Calculations on H2 Mg1 Mn1 O4 (space group Fdd2) with PBE+U yield a computed E_gap of 1.17 eV.

With HSE06, we obtain for S5 Si2 Tl2 (space group I-4) a computed E_gap of 3.11 eV.

With r2SCANh, we obtain for Ba3 Hf1 S7 Sn1 (space group P63) a computed E_gap of 1.61 eV.

Calculations on NaCuPdBr6 (space group R3) with r2SCAN yield a computed E_gap of 0.42 eV.